* TiCuRbN₂ (P4̄m2, tetragonal), ε_[100] = +1.5%, uniaxial: r2SCAN meta-GGA average electron effective mass 0.44 mₑ
* Co₂NiB (Pnma, orthorhombic): MACE-MPA-0 (machine-learned potential) softest optical mode frequency at q = 0 (negative if unstable) 118.5 cm^-1
* AlB3N4 (C2/m): r2SCAN meta-GGA (remark: doubtful: it includes the strain energy of another functional's geometry) ΔE_f -1.1 eV atom⁻¹
* Zn₃CdSe₂Te₂ (Pm, monoclinic), under biaxial strain of +2.4% in the (001) plane: r2SCAN meta-GGA atomic volume 28 Å³ per atom
* Zn₆CdCaS₈ (P4̄2m, tetragonal): SevenNet-0 (machine-learned potential) C44 26.29 GPa, Poisson's ratio (Voigt–Reuss–Hill average) 0.350, longitudinal sound speed in the polycrystalline material 4.918 km s⁻¹, v_t (polycrystal) 2.360 km s⁻¹, elastic Debye temperature θ_D 281.1 K
* lithium nitrate (R3m, rhombohedral): GGA-PBE average electron effective mass 2.62 mₑ
* Zn₄GeSiO₈ (I4̄, tetragonal): rigid-ion Morse (force field) atomic volume 12 Å³ per atom
* Nb₂Ti₅N₇ (C2/m, monoclinic), under biaxial strain of +2.25% in the (010) plane, other dimensions fixed: PET-OMat-S (machine-learned potential) energy difference ΔE with respect to the unstrained lattice 19.08 meV atom⁻¹, mean biaxial stress (tension positive) 12.81 GPa